DFT results

SiCl4 adsorbed on an amorphous SiO2 surface with 2.1 –OTMS and 2.1 OH per nm², molecular adsorption, coverage 0.69 nm⁻²
functional: ωB97M-V//r²SCAN+rVV10
remark: not checked against measurements; one small patch, and a learned potential made the glass
ΔE_ads (negative means binding): -0.52 eV